Calculations on FeRb3Cl5 (space group Cmcm) with r2SCAN+U+rVV10 yield a ρ of 3.25 g/cm³ and a ΔE vs. competing phases of 65 meV/atom. With DFT-r2SCAN, we obtain for Fe2Ni3Na2O10 (space group C2) a theoretical direct band gap of 0.50 eV. Calculations on Li2FeO3 (space group C2) (element: Fe) with DFT-r2SCAN yield a span of ⁵⁷Fe chemical isomer shifts among the iron sites of 0.61 mm/s and a line separation of the ⁵⁷Fe quadrupole doublet of 0.33 mm/s. With DFT-r2SCAN, we obtain for PbPd2Mg4Pr (space group I4/mmm) (remark: 4f moments left out; the magnetic order is undecided) a magnetic moment per atom of 0.00 μB/atom. Calculations on MgNaAs (space group P4/nmm) with rev-vdW-DF2 yield an E_f of -0.67 eV/atom. Calculations on Ga3ZnHf (space group P4/mmm) with DFT-PBE yield a magnetic moment per atom of 0.00 μB/atom. With DFT-r2SCAN, we obtain for HfUBa2O6 (space group Fm-3m) a theoretical direct band gap of 0.72 eV. With r2SCAN+rVV10, we obtain for Pb3InTe4 (space group Fm-3m) a bulk modulus B0 of 42 GPa. Calculations on Cr2MgO7 (space group Pm) with DFT-PBE yield a magnetic moment per atom of 0.00 μB/atom. Calculations on MnLi2SiO4 (space group Cc) with r2SCAN+U yield a ρ of 3.14 g/cm³ and a ΔE vs. competing phases of 40 meV/atom. Calculations on Si4O9H2 (space group C2/c) with r2SCAN+rVV10 yield a magnetic moment per atom of 0.00 μB/atom. With DFT-PBE, we obtain for CoLuB2 (space group Pnma) an E_f of -0.59 eV/atom.